First-principles data

Within r2SCAN, KAg3Mn(CN)6 (P312) is found to have a me* in the ab plane of 0.50 m0 and an electron mass parallel to the c-axis of 2.1 m0.
Within r2SCAN, TiAgZn (P4/nmm) is found to have an ωp of 3.99 eV, a √⟨v_F²⟩ of 5.10 ×10⁵ m/s, a product of electrical resistivity ρ and carrier mean free path λ of 16.4 ×10⁻¹⁶ Ω m², a lowest plasma frequency ωp of 2.92 eV, a largest intraband plasma frequency of 4.43 eV and a best-axis ρλ of 13.2 ×10⁻¹⁶ Ω m².
WMnIr2 (P4/mmm) was studied in r2SCAN, where its saturation magnetization equals 0.33 T and its spin polarization of the density of states at the Fermi level equals -6 %.
Within r2SCAN, AgZn5Al2 (Pbam) is found to have a spectral width of the indefinite-permittivity range of 0.00 eV and a mean interband ε″ (800–2500 nm) of 43.
C6H8ClN3O5 (P-1) was studied in r²SCAN+rVV10 shifted to the HSE06 gap, where its n (λ = 589 nm, E at 24° to a) equals 1.54, its refractive index at 589 nm at 37° to the c axis equals 1.84 and its index of refraction at 589 nm for light polarized almost perpendicular to the ac-plane equals 1.95.
Within r²SCAN+U, Na2CdUCl8 (P2/m) is found to have an average electron effective mass of 23.00 m0.
Within r²SCAN+rVV10 shifted to the HSE06 gap, LaNpCl6 (P-6) is found to have an energy at which direct absorption first reaches 1 per micrometre of 3.92 eV, a computed absorption onset energy minus bandgap of 0.02 eV, an energy at which direct absorption first reaches 10 per micrometre of 6.38 eV, a direct optical absorption coefficient α at λ = 589 nm of 0.00 per μm and a theoretical maximum power conversion efficiency of a 0.5 μm thick solar cell from direct absorption of 0.0 %.
Within r²SCAN+rVV10, C10H8CoN2S2 (C2/c) is found to have a K/G of 1.99, a P-wave velocity VP of 3.85 km/s, a speed of sound (transverse waves) of 2.11 km/s, an average sound velocity of 2.36 km/s, a Debye temperature of 308 K and a minimum lattice thermal conductivity κ_min of 0.87 W/m-K.
Na2CuMnF8 (C2/m) was studied in r²SCAN+U, where its elastic stiffness constant C46 equals -1.1 GPa.
La6Sb5Se (C2/m) was studied in r²SCAN+rVV10, where its lanthanum 5d occupation number per atom equals 2.0, its lanthanum 4f occupation number per atom equals 0.2, its La 4f-band center vs. EF (occupied states) equals -1.79 eV, its antimony 5s occupation number per atom equals 1.5, its Sb 5s-band center vs. EF (occupied states) equals -8.99 eV and its antimony 5p occupation number per atom equals 3.7.
NiAgAu2 (P4/mmm) was studied in r2SCAN, where its ωp equals 3.56 eV, its √⟨v_F²⟩ equals 5.08 ×10⁵ m/s, its product of electrical resistivity ρ and carrier mean free path λ equals 23.8 ×10⁻¹⁶ Ω m², its lowest plasma frequency ωp equals 3.35 eV, its largest intraband plasma frequency equals 3.66 eV and its best-axis ρλ equals 21.6 ×10⁻¹⁶ Ω m².
Sc2(TeO3)3 (P63/m) was studied in r2SCAN, where its mean atoms-in-molecules (AIM) charge on Sc equals 2.16 e, its mean atoms-in-molecules (AIM) charge on Te equals 2.35 e and its mean atoms-in-molecules (AIM) charge on O equals -1.26 e.
Within r2SCAN, Ba6RhAgAu2 (R3) is found to have a gold 5d occupation number per atom of 9.9 and an Au 5d-band center vs. EF (occupied states) of -4.72 eV.
La5ZnAl4 (P4/mmm) was studied in r2SCAN, where its lanthanum 5d occupation number per atom equals 2.4, its La 5d-band center vs. EF (occupied states) equals -1.75 eV, its lanthanum 4f occupation number per atom equals 0.2, its La 4f-band center vs. EF (occupied states) equals -0.90 eV, its zinc 3d occupation number per atom equals 9.9 and its Zn 3d-band center vs. EF (occupied states) equals -7.12 eV.
Within r2SCAN, Mg2Pd3Ag (Cmmm) is found to have a ρλ along the worst axis of 15.5 ×10⁻¹⁶ Ω m².
Within HSE06, Tb2MgGe2 (P4/mbm) (remark: 4f levels left out) is found to have a computed Eg of 0.00 eV.
Within r2SCAN, κ-Zr9Mo4B is found to have a Zr 4d contribution to N(EF) in states per eV per Zr atom of 0.63, a Mo 4d contribution to N(EF) in states per eV per Mo atom of 0.65 and a B 2p contribution to N(EF) in states per eV per B atom of 0.35.
KMgPO4 (P21/c) was studied in r2SCAN, where its elastic stiffness constant C11 equals 70.4 GPa, its elastic stiffness constant C12 equals 28.4 GPa, its elastic stiffness constant C13 equals 37.6 GPa, its elastic stiffness constant C22 equals 80.2 GPa, its elastic stiffness constant C23 equals 45.2 GPa and its elastic stiffness constant C33 equals 96.1 GPa.
Na3GaB4O9 (P21/m) was studied in r2SCAN, where its average Bader volume of Na equals 8.5 Å^3, its average Bader volume of Ga equals 8.6 Å^3, its average Bader volume of B equals 1.4 Å^3 and its average Bader volume of O equals 15.6 Å^3.
Within r²SCAN shifted to the HSE06 gap, BaMgMo2O8 (P-3m1) is found to have a n∞ of 1.85, a high-frequency relative permittivity of 3.42, a refractive index at a wavelength of 589 nm of 1.89, a long-wavelength Δn of 0.001, a birefringence at 589 nm of 0.003 and an Abbe value of 33.
CaY2Ga6 (P6/mmm) was studied in r2SCAN, where its electric field gradient Vzz at Ga equals 1.78 ×10²¹ V/m², its gallium electric field gradient (EFG) asymmetry parameter equals 0.14, its magnitude of the Ga quadrupole coupling constant equals 7.34 MHz and its highest ν_NQR(Ga) equals 3.68 MHz.
TiNb12Al3 (Pmmm) was studied in r2SCAN, where its mean interband ε″ (800–2500 nm) equals 60.
Within HSE06, AsCl5 (Pmmn) is found to have a computed smallest direct gap of 2.58 eV and a computed SOC-corrected band gap of 2.56 eV.
K2UTeO7 (P21/c) was studied in r2SCAN, where its valence-band separation Ev1 − Ev2 equals 0.00 eV.
Within r2SCAN, Pd6AuIn (C2/m) is found to have a reflectivity (450 nm) of 56 %, a reflectivity (550 nm) of 60 %, a reflectivity (633 nm) of 65 % and a reflectivity (650 nm) of 65 %.
Within r2SCAN, Pd2PtSb (P4/mmm) is found to have an unscreened free-carrier plasma energy ħω_p of 4.79 eV, a minimum Drude plasma frequency over polarization directions of 3.95 eV, a lowest plasmon energy ħω_pl of 13.83 eV, an opaque-surface solar absorptance α_sol of 42 %, a visible light transmittance of a 10 nm film of 13 % and a spectral width of the indefinite-permittivity range of 0.00 eV.
Within r2SCAN, La12Ag5In (Immm) is found to have a shortest Ag–Ag distance of 2.81 Å, a nearest-neighbour bond length d(La–Ag) of 3.10 Å and a nearest-neighbour bond length d(La–In) of 3.39 Å.
AgNi2IO6 (R3) was studied in r²SCAN+U, where its energy above the ground-state hull equals 6 meV atom⁻¹, its crystal density equals 6.44 g/cm3 and its formation energy per atom including spin-orbit coupling equals -0.695 eV per atom.
Ni2CuZn (P4/mmm) was studied in r2SCAN, where its reflectivity (450 nm) equals 52 %, its reflectivity (550 nm) equals 60 %, its reflectivity (633 nm) equals 62 % and its reflectivity (650 nm) equals 62 %.
C10H11NO2 (P21) was studied in r²SCAN + SOC, where its valence-band spin splitting equals 2 meV and its conduction band spin-splitting energy equals 0.00 meV.
Within r2SCAN, Y4N3F (Cmmm) is found to have a nearest-neighbour bond length d(Y–N) of 2.36 Å and a nearest-neighbour bond length d(Y–F) of 2.52 Å.
Within r²SCAN+U, RaY2CoO5 (Immm) is found to have an E(VB) − E(VB−1) in the spin channel of the valence-band maximum of 0.14 eV.